At the PBE0-D3(BJ) on r2SCAN+rVV10 geometries level, the reaction Hf-N + NH3 → Hf-NH2 + H-N of one molecule with one Hf-N bond in vitreous Hf2Si2O5N2 (averaged over 3 representative bonds) (remark: barely checked against measurements; a learned potential made the glass; probably about 0.2 eV too low, to judge by coupled cluster on molecules; the search is unsure in glasses with a metal; at some sites the attacked bond doesn't fully break; at some sites a higher saddle may lie on the way; at some sites it includes a lasting rearrangement of the glass) shows a TS energy (relative to the isolated molecule and bare glass) of 1.72 eV. According to r2SCAN-D4//ωB97X-D3(BJ), the gas-phase dissociative ionization e⁻ + ZrCp(OH)3 → Zr(OH)3⁺ + Cp + 2 e⁻ (remark: not checked against measurements) has a thermochemical threshold at 0 K of 10.12 eV. According to transition-state theory on r2SCAN+rVV10, the reaction O-H* + HfCl4 → O-HfCl3* + HCl at a full inhibitor layer of 1,2,4-triazole (bound by triazole + OH* → C2H2N3* + H2O; 3.4 per nm²), less one molecule per cell, on amorphous SiO2 with 4.1×10¹⁴ OH/cm² (supercell area 1.45 nm², p_gas = 10 Pa) (remark: not checked against measurements; one patch of a glass that a learned potential made; the slab has a lower form; with estimated vibrations) has a log10 k in s⁻¹ for the product desorption step at 250 °C of 12.1 and a log10 of the reaction probability per impingement at T = 250 °C of 0.0. According to DFT (r2SCAN), Mo substituting for In complexed with C substituting for O in cubic indium oxide (charge +3, C1 symmetry, local vibrational mode: the highest of 2, an asymmetric O-C-Mo stretch) has a fraction of the mode's kinetic energy localized on the defect's C atom of 0.74, a mode kinetic energy fraction on O at 1.33 Å from the defect's C of 0.25 and an angle between ⟨100⟩ and the displacement of the defect C atom of 26 °. According to HSE06 on r2SCAN geometries, an O atom (bonded to 1 In and 3 Zn; 3.79 Å from the defect) at an O vacancy holding one H (charge -1; as H on metal; the missing O was bonded to 4 Zn; nearest metals Zn at 1.1 Å, Zn at 1.6 Å, Zn at 2.2 Å, Zn at 3.2 Å and Zn at 3.3 Å) in amorphous indium gallium zinc oxide with an atomic ratio of In:Ga:Zn = 1:1:4 (remark: such values missed their lab check; a learned potential made the glass; metals trap two of the electrons, and in HSE06 such forms are almost never as stable as charge +1; includes a lasting rearrangement of the glass) has a nuclear quadrupole coupling constant C_Q of ¹⁷O of -1.39 MHz. According to LAK on r2SCAN geometries, an H atom (neighbours Zn at 1.69 Å (which has 4 O); nearest O at 2.30 and 2.34 Å) with the most spin in its sphere at interstitial H (charge 0; as H on metal; nearest metals Zn at 1.7 Å, Zn at 2.6 Å, Ga at 2.9 Å, Ga at 3.2 Å and Zn at 3.3 Å) in amorphous indium gallium zinc oxide with an atomic ratio of In:Ga:Zn = 1:2:1 (remark: a learned potential made the glass; the structure isn't a minimum in HSE06; this form is never the stable one in HSE06) has a Fermi contact term of the ¹H hyperfine interaction of 940 MHz, a ¹H hyperfine coupling tensor principal component (smallest in magnitude) of 935 MHz, a ¹H hyperfine coupling tensor principal component (intermediate in magnitude) of 941 MHz and a principal value of A(¹H) with the largest magnitude of 944 MHz. According to r2SCAN-D4/SMD//B3LYP-D4, the aqueous cleavage of the Si-Si bond of Si(SiH3)F2-SiH3 (a cluster model of silicon) by F⁻ (3 further explicit waters, etchant at 1 mol/L, an alternative to the lowest path found, associative path) (remark: this method missed its lab check; rough, as a constrained structure stands in for a saddle) has a free energy of activation ΔG_act (25 °C, max. rise from reactants or any prior minimum) of 59.2 kJ/mol. At the r2SCAN+rVV10 level, the etch reaction Cu(s) + HCl(g) + CNCH3(g) → CuCl(CNCH3)(g) + 0.5 H2(g) of bulk Cu in Fm-3m shows an overall reaction energy, normalized per atom removed of -0.28 eV. According to PBEsol on rescaled r2SCAN geometries, an unsupported (100) film with a thickness of 4.02 nm, made of cubic titanium nitride (TiN) in Fm-3m, No. 225 (thickness 19 ML, temperature 300 K, current direction [001]) (remark: not checked against measurements) has a ballistic electrical conductance per unit width with a rigid -0.2 eV shift of the Fermi level of 54.0 G₀/nm, a ballistic electrical conductance per unit width with a rigid -0.1 eV shift of the Fermi level of 55.3 G₀/nm, a ballistic electrical conductance per unit width with a rigid +0.1 eV shift of the Fermi level of 58.4 G₀/nm and a ballistic electrical conductance per unit width with a rigid +0.2 eV shift of the Fermi level of 60.6 G₀/nm. According to transition-state theory on HSE06-D3(BJ)//r2SCAN+rVV10, the reaction O-H* + Ru(tmm)(CO)3 → O-Ru(CO)3(tmm·H)* (Ru(tmm)(CO)3 = tricarbonyl(trimethylenemethane)ruthenium) at a full inhibitor layer of butanethiol (bound by BuSH + OH* → C4H9S* + H2O; 2.7 per nm²) on amorphous TiO2 with 4.1×10¹⁴ OH/cm² (supercell area 1.46 nm², p_gas = 10 Pa) (remark: not checked against measurements; a higher saddle may lie on the way; a surface atom is drawn up, over an unknown barrier; an unconfirmed saddle; one patch of a glass that a learned potential made; the product can fall back, so it assumes a further step that takes 1 s; with estimated vibrations) has a log10 of the net rate per site in s⁻¹ at 150 °C, ignoring competing reactions of -13.9, a log10 of the net rate per site in s⁻¹ at 250 °C, ignoring competing reactions of -11.8 and a log10 of the net rate per site in s⁻¹ at 350 °C, ignoring competing reactions of -11.9. At the r2SCAN on HSE06 geometries level, Mn substituting for Si in beta-silicon nitride (charge state -2, total spin 5/2, point group approx. Cs) shows a total spin population on the Mn atoms of 4.38 electrons, a total spin population on the N atoms of 0.46 electrons and a total spin population on the Si atoms of 0.16 electrons. According to a collision-limit estimate on CCSD(T)//PBE0-D3(BJ) with Lindemann falloff, the gas-phase reaction PtCl2 → PtCl + Cl (remark: not checked against measurements; the program warned about an electronic state; spin-orbit coupling is treated only roughly) has a log k upper limit (base 10, k in s⁻¹) at 300 °C and 100 Pa N2 of -19.9. According to r2SCAN+SOC, CaRhSn2 in Cmcm (r2SCAN structure, axes a < c < b) has an areal ballistic conductance for transport normal to the (111) plane of 0.427 ×10¹⁵ S/m². According to DFT (r2SCAN), a V_O filled by one H in amorphous Ga-Zn-O, Ga:Zn = 1:5 (q = +1, d(H–Zn) = 1.62 Å, 1.68 Å, d_min(H···O) = 2.57 Å) (remark: a learned potential made the glass; this method's wavenumbers just missed their lab check) has a highest harmonic vibrational frequency of H of 1819 1/cm and a Bader net charge on hydrogen of -0.41 e. According to DFT (r2SCAN), an In atom (bonded to 6 O; 2.99 Å from the defect) at interstitial H (charge -1; as H on metal; nearest metals Zn at 1.7 Å, In at 1.9 Å, In at 3.0 Å, In at 3.3 Å and Ga at 3.4 Å) in amorphous indium gallium zinc oxide with an atomic ratio of In:Ga:Zn = 3:1:1 (remark: not checked against measurements; a learned potential made the glass; usually not the lowest form at this charge; without the cell's charged background, about 0.2 eV higher per unit of positive charge; with the core hole its sign may differ) has an initial-state contribution to the In 1s binding energy shift from the average over In atoms in the defect-free film of 0.77 eV and an In 1s binding energy shift in the initial-state approximation, relative to the same atom without the defect of -0.02 eV. At the rev-vdW-DF2//r2SCAN+rVV10 level, the etch step (*Si)2(*SiH)SiF + HF(g) → (*Si)2SiF2 + *SiH2 (HF breaking the Si-Si dimer bond; doped with As; As in place of a subsurface Si, two bonds from the site) on Si(100)-(2×1), with one H on each dimer atom (1.18 nm² cell) (remark: not checked against measurements; a state is metallic, and so sensitive to the k-mesh) shows a pre-reaction adsorption energy (negative = favorable) of -0.36 eV.